Computed values

| Formula | Space group | Method | Mean hole mass within the layers in r2SCAN [mₑ] |
|---|---|---|---|
| monoclinic ordered Sn0.5Ge0.5I2 | P2/c | derived from a calculation of effective masses (r2SCAN on HSE06+D3's structure, without spin-orbit coupling) | 0.86 |
| orthorhombic ScAlSe3 | Ama2 | derived from a calculation of effective masses (r2SCAN on HSE06+D3's structure, without spin-orbit coupling) | 0.39 |
| triclinic MoTeBr | P-1 | derived from a calculation of effective masses (r2SCAN on HSE06+D3's structure, without spin-orbit coupling) | 1.21 |
| WMo2Te6 | P-6m2 | derived from a calculation of effective masses (r2SCAN on HSE06+D3's structure, without spin-orbit coupling) | 1.16 |
| orthorhombic ScSeBr | Cmcm | derived from a calculation of effective masses (r2SCAN on HSE06+D3's structure, without spin-orbit coupling) | 0.38 |
| monoclinic AlGeSe | P2/m | derived from a calculation of effective masses (r2SCAN on HSE06+D3's structure, without spin-orbit coupling) | 0.19 |
| rhombohedral Zn2P2Se6 (zinc phosphorus triselenide) | R-3 | derived from a calculation of effective masses (r2SCAN on HSE06+D3's structure, without spin-orbit coupling) | 0.47 |